Computed values

Compound, Space group, Theory, Result
MnPd₃ intermetallic, R-3m, BEEF-vdW, calculated band gap 0.00 eV
TaPt₂Se₅Te, Cm, HISS, density of states within about 0.4 eV of the Fermi level 0.154 states/eV per atom